Simulation summary

Compound  Symmetry  Case  Method  Remark  Result
IM2 (aqueous Si–O cleavage by HF2⁻, Si(OSiH3)F2-OSiH3 cluster model of SiO2)  -  no further explicit waters, etchant at 1 mol/L, associative path; at this point: adduct  ωB97M-V/SMD//B3LYP-D4  -  Wiberg index of the scissile Si–O bond to the leaving group 0.55; IAO charge on the central Si atom 1.98 e; intrinsic atomic orbital (IAO) charge of the departing oxygen -1.03 e
C  Fd-3m  Ag on C's site, charge -2, spin 1/2, about Cs symmetry, nucleus: C with 4 C at 1.54 to 1.57 Å, 4.64 Å from the atom with the most spin  DD-PBE0 on HSE06 geometries  -  isotropic HFCC for ¹³C 12.0 MHz; anisotropic ¹³C HFC A_aniso (A∥ = A_iso + 2A_aniso) 0.84 MHz; local spin population from Voronoi analysis 0.010 electrons
amorphous Ga-Zn-O with Ga:Zn = 5:1  -  Ga atom (with a share of the trapped electrons; neighbours O at 1.85, 1.87 and 1.89 Å; nearest metal Ga at 2.39 Å; 3.36 Å from the defect) at interstitial H (charge -1; as a hydroxyl; nearest metals Ga at 2.3 Å, Ga at 2.5 Å, Ga at 2.6 Å, Zn at 2.7 Å and Ga at 2.9 Å)  r2SCAN ΔSCF  not checked against measurements; a learned potential made the glass; metals trap two of the electrons; without the cell's charged background, about 0.2 eV higher per unit of positive charge  ΔBE(Ga 2p) relative to the Ga mean in the defect-free film -0.40 eV
isolated aluminum adatom on the (111) surface of platinum subjected to 3% tensile biaxial strain  -  -  transition-state theory on r2SCAN+rVV10 with PBEsol's prefactor  not checked against measurements; the slab's magnetism may be an artefact  per-path rate constant for hopping in the lowest-barrier direction at 25 °C 1.2e+08 s⁻¹; per-path rate constant for hopping in the lowest-barrier direction at 100 °C 1e+09 s⁻¹; per-path rate constant for hopping in the lowest-barrier direction at 250 °C 1.2e+10 s⁻¹; per-path rate constant for hopping in the lowest-barrier direction at 400 °C 4.7e+10 s⁻¹
interstitial N at the coincidence interface of tetragonal MoSi2(110) with O-terminated α-quartz SiO2(0001)  -  most stable interstitial site, 1.59 nm² per solute atom, 9:7 coincidence of surface unit cells, 19° in-plane rotation, strain in SiO2 of 4.4% and 4%  r²SCAN  not checked against measurements; an idealized interface, with no sites tried inside the SiO2; the partner has distorted  segregation energy referenced to an interstitial site in bulk MoSi2 (negative values favor segregation) -4.24 eV
hexagonal BN  -  N on the B site adjacent to Al substituting for B, at the measured lattice, charge -1, spin 1/2, about C1 symmetry, nucleus: N with 2 B at 1.41 to 1.42 Å and 1 Al at 1.80 Å, 3.6 Å from the atom with the most spin  r2SCAN on HSE06 geometries  this charge is never the stable one; a lower, rearranged state exists; in a test radical the isotropic part was over 25% off the all-electron value  isotropic hyperfine parameter A_iso of ¹⁴N 3.86 MHz; nitrogen-14 anisotropic hyperfine parameter (A∥ − a)/2 0.53 MHz
Al(CH3)2Cl* → Al(CH3)Cl* + CH3* on Br-precovered (7.7 nm⁻²) Al/Sc-terminated Al3Sc(111)  -  slab area 1.16 × 10⁻¹⁴ cm² per cell  r2SCAN+rVV10//rev-vdW-DF2  the same calculation in rev-vdW-DF2 missed its lab check on clean surfaces' barriers; it binds differently on the clean surface  coverage-induced shift of the transition-state energy from its clean-surface value, both relative to the gas phase 2.29 eV
SiH4* → SiH3* + H* step on Ni/Si-terminated NiSi(111) carrying 1.9 preadsorbed N,N'-dimethylacetamidinate (Me-amd) ligands per nm²  -  1.54 nm² cell, Me-amd: N,N'-dimethylacetamidinate  RPBE//rev-vdW-DF2  the search may have missed a lower arrangement of the layer; the clean surface's cell may differ in width; the clean surface's value is doubtful; it binds differently on the clean surface  coverage-induced shift of the transition-state energy from its clean-surface value, both relative to the gas phase 0.19 eV
GaP  -  P vacancy adjacent to Si substituting for Ga, charge state +1, total spin 1/2, point group approx. Cs  r2SCAN on HSE06 geometries  this charge is never the stable one  net spin magnetization summed over all Ga sites 0.30 electrons; net spin magnetization summed over all P sites 0.32 electrons; net spin magnetization summed over all Si sites 0.38 electrons
amorphous Ga-Zn-O with Ga:Zn = 1:5  -  metal with the most spin at an O vacancy holding one H (charge 0; with one electron trapped on metals)  LAK on r2SCAN geometries  not checked against measurements; a learned potential made the glass; the isotropic part lacks core polarization; such forms are almost never the stable ones; most sites may ionize in a larger cell  mean ⁶⁷Zn Fermi-contact hyperfine coupling across 12 sites where that is Zn 409 MHz; min. A_iso(⁶⁷Zn) of 12 sites where that is Zn 334 MHz; maximum ⁶⁷Zn Fermi-contact coupling over 12 sites that are Zn 656 MHz; scatter (1σ) of the isotropic ⁶⁷Zn hyperfine coupling over 12 sites where that is Zn 96 MHz; isotropic ⁶⁷Zn hyperfine coupling (mean over the 3 sites where it's bonded to 2 O) 541 MHz; isotropic ⁶⁷Zn hyperfine coupling (mean over the 9 sites where it's bonded to 3 O) 364 MHz
hexagonal La2O3  P-3m1, no. 164  interstitial H atom adjacent to Al substituting for La, +1 charge state, slightly distorted from Cs to C1 symmetry  r²SCAN  -  bond length r(H–O) in the defect centre 0.973 angstrom; H···O distance from the defect H atom to the nearest acceptor it points toward 2.209 angstrom; average Al–O bond length over 4 bonds to the defect Al 1.794 angstrom; total magnetic moment (spin contribution) 0 μB
SiClI* dissociation to SiI* + Cl* on the Ti5Si3(0001) surface exposing both Si and Ti  -  -  RPBE//rev-vdW-DF2  not checked against measurements; the program warned about an electronic state  energy of reaction with all species adsorbed separately -0.78 eV
SiClI3 on a tetragonal MoSi2(110) surface terminated by both Mo and Si atoms  -  -  detailed balance with unit sticking on optB88-vdW//rev-vdW-DF2  the same calculation in rev-vdW-DF2 missed its lab check on binding energies  log10 of the desorption rate constant in s⁻¹ at 200 °C -15.5; log10 of the desorption rate constant in s⁻¹ at 300 °C -9.8; log10 of the desorption rate constant in s⁻¹ at 400 °C -5.9
sphalerite (SZn)  -  N substituting for S, net magnetization 1 μB (q = +2), 0 μB (q = +1)  r²SCAN  it has rearranged away from the named sites; one charge would lose its carrier to a band; this method missed its lab check  ε(2+/1+) − E_v -0.35 eV; E_c − ε(2+/1+) 3.06 eV
AsGa  F-43m, no. 216  Fe on Ga's site at the Ga core of the perfect 60° dislocation, Burgers vector 1/2⟨110⟩, line along ⟨110⟩, glide plane (111), core structure: glide set, with a 5/7 ring and a single period, one defect per 16.0 Å of line  r²SCAN  -  nearest-neighbor distance of Fe in bulk, q = -1 2.42 angstrom; Löwdin charge of Fe in the bulk, charge state -1 0.96 e; local magnetic moment of Fe in the bulk host, charge state -1 (Hirshfeld partitioning) 3.33 μB
AlN  -  Os substituting for Al, net magnetization 2 μB (q = -1), 3 μB (q = -2)  r²SCAN  such energies were too low in their lab check  vertical photoionization energy for electron emission from charge state -2 1.91 eV; classical (Franck-Condon) emission energy for radiative hole capture at charge -2 2.99 eV